Computed values

Q: What does optB88-vdW//rev-vdW-DF2 give for HN(CH$_3$)$_2$_ads on ruthenium (10$\bar{1}$1) (remark: the same calculation in rev-vdW-DF2 missed its lab check on binding energies)?
A: The harmonic free energy of adsorption at 10 Pa (200 °C) is -0.26 eV, the harmonic free energy of adsorption at 10 Pa (300 °C) is -0.01 eV and the harmonic free energy of adsorption at 10 Pa (400 °C) is 0.23 eV.

Task: estimate the ωB97M-V/C-PCM//B3LYP-D4 result for the aqueous-phase hydrolysis of the Nb-O linkage by water in the NbO(OH)2-ONbO(OH)2 cluster representing Nb2O5 (3 extra explicit H2O, pure water, hydrolysis reaction) (remark: this method missed its lab check; includes the metal's uptake of water; the metal may hold too few waters; forms with a further bridge, which can be much lower, were left out).
Answer: Gibbs energy of the reactant complex relative to the separated reactants (25 °C) -32.7 kJ/mol, Gibbs energy of the transition state relative to the separated reactants (Nb-O breaks, 25 °C) 30.2 kJ/mol and Gibbs energy of the product complex relative to the separated reactants (25 °C) 26.2 kJ/mol

Task: estimate the transition-state theory on HSE06-D3(BJ)//r2SCAN+rVV10 result for the reaction SiH2Cl2(g) + H* → SiHCl2* + H2(g) (exchange with a surface group; the two bonds swap partners) at a surface Ge atom on Ge(111) surface covered with adsorbed hydrogen (surface cell area 1.25 nm²) (remark: not checked against measurements).
Answer: log10 of the rate of crossing the barrier in s⁻¹ (from the gas at 1 Torr, per free site, 300 °C) -14.5, log10 of the rate of crossing the barrier in s⁻¹ (from the gas at 1 Torr, per free site, 400 °C) -12.0, log10 of the rate of crossing the barrier in s⁻¹ (from the gas at 1 Torr, per free site, 500 °C) -10.2, log10 of the rate constant of crossing the barrier in s⁻¹ (from the adsorbed state, 300 °C) -6.3, log10 of the rate constant of crossing the barrier in s⁻¹ (from the adsorbed state, 400 °C) -3.5 and log10 of the rate constant of crossing the barrier in s⁻¹ (from the adsorbed state, 500 °C) -1.5

Q: What does ωB97M-V//ωB97X-D3(BJ) give for the gas-phase dissociation Me2NNH2⁺ → CH3N(CH2)NH2 + H⁺ (parent molecule: 1,1-dimethylhydrazine) (remark: not checked against measurements)?
A: The dissociation energy at 0 K is 10.18 eV.